Simulation summary

Q: What does r2SCAN+D3(BJ) give for HfSn2Se6 (R-3) (+3.6% uniaxial strain along [11-20]) (remark: without LO-TO splitting)?
A: The ω_max(Γ) is 232 cm⁻¹.

Task: estimate the DFT-r2SCAN result for Ga3In2P4Sb (Imm2) (remark: without LO-TO splitting).
Answer: ω_max(Γ) 353 cm⁻¹

Task: estimate the HSEsol result for Ag2CaSnS4 (I-42m).
Answer: calculated lowest direct band-gap energy E_dir 2.024 eV

Task: estimate the DFT-PBEsol result for Zr2Si3C4Ge (I-4m2).
Answer: density of states within about 0.2 eV of the Fermi energy 0.167 states/eV per atom